CoLa2N2 in I4/mmm, (110) surface
functional: r2SCAN
work function: 2.19 eV